Simulation summary

Task: estimate the r²SCAN+rVV10 result for an unsupported (112) nanosheet comprising 8 cationic layers of t-ZrO2 (P42/nmc) (Miller indices refer to a 3.6 × 3.6 × 5.2 Å cell, 1×2 supercell, clean surfaces) (remark: not checked against measurements; it may have no barrier to the lower form; only metastable).
Answer: mean Bader charge of the cations in cation layer 1 from the higher-vacuum-level face 2.60 e, mean Bader charge of the cations in cation layer 2 from the higher-vacuum-level face 2.65 e, mean Bader charge of the cations in cation layer 3 from the higher-vacuum-level face 2.69 e, mean Bader charge of the cations in cation layer 4 from the higher-vacuum-level face 2.69 e, mean Bader charge of the cations in cation layer 5 from the higher-vacuum-level face 2.68 e and mean Bader charge of the cations in cation layer 6 from the higher-vacuum-level face 2.69 e

Task: estimate the r²SCAN+rVV10 result for an unsupported (101) nanosheet comprising 5 cationic layers of t-Hf0.5Zr0.5O2 (P42/nmc) (indexed on a 3.6 × 3.6 × 5.2 Å cell, Hf and Zr in alternate planes, with 1 × (3 O replaced by 2 N) on each face per 45 Å² cell) (remark: not checked against measurements; it may have no barrier to the lower form; only metastable).
Answer: mean Bader charge of the cations in cation layer 1 from the higher-vacuum-level face 2.56 e, mean Bader charge of the cations in cation layer 2 from the higher-vacuum-level face 2.66 e, mean Bader charge of the cations in cation layer 3 from the higher-vacuum-level face 2.68 e, mean Bader charge of the cations in cation layer 4 from the higher-vacuum-level face 2.65 e and mean Bader charge of the cations in cation layer 5 from the higher-vacuum-level face 2.56 e

Task: estimate the r²SCAN+rVV10 result for a free-standing (011) film of 8 cation layers cut from polar orthorhombic (Pca21) HfO2 (polar axis c, with 1 HF taken up on each face per 37 Å² cell) (remark: not checked against measurements; it may have no barrier to the lower form; only metastable).
Answer: mean QTAIM charge of the cations in cation plane 1 from the surface at the positive end of the polarization 2.62 e, mean QTAIM charge of the cations in cation plane 2 from the surface at the positive end of the polarization 2.66 e, mean QTAIM charge of the cations in cation plane 3 from the surface at the positive end of the polarization 2.65 e, mean QTAIM charge of the cations in cation plane 4 from the surface at the positive end of the polarization 2.66 e, mean QTAIM charge of the cations in cation plane 5 from the surface at the positive end of the polarization 2.66 e and mean QTAIM charge of the cations in cation plane 6 from the surface at the positive end of the polarization 2.66 e